Computed values

Q: What does r2SCAN give for migration of the Zr_Ga–V_Ga pair in GaN (gallium nitride) (path: the lowest for long-range travel, charge -2) (remark: a rival form or path lies close; not checked against measurements)?
A: The energy barrier to migration with the cell volume changed hydrostatically by -1.5% is 2.729 eV, the energy barrier to migration with the cell volume changed hydrostatically by +1.5% is 2.598 eV, the activation energy for migration under -2% biaxial strain in the (001) plane is 2.517 eV, the activation energy for migration under +2% biaxial strain in the (001) plane is 2.707 eV, the migration energy at -1% strain under uniaxial stress along [100], most favorable orientation is 2.637 eV and the migration energy at +1% strain under uniaxial stress along [100], most favorable orientation is 2.679 eV.

Task: estimate the r2SCAN result for migration of the N_C–V_C pair in 4H-silicon carbide (path: the lowest for long-range travel within one plane, charge +2) (remark: a rival form or path lies close; the pair may not be bound; the supercell may bias an open shell's anisotropy; not checked against measurements).
Answer: energy barrier to migration with the cell volume changed hydrostatically by -1.5% 4.444 eV, energy barrier to migration with the cell volume changed hydrostatically by +1.5% 4.282 eV, activation energy for migration under -2% biaxial strain in the (001) plane 4.537 eV, activation energy for migration under +2% biaxial strain in the (001) plane 4.225 eV, migration energy at -1% strain under uniaxial stress along [100], most favorable orientation 4.391 eV and migration energy at +1% strain under uniaxial stress along [100], most favorable orientation 4.345 eV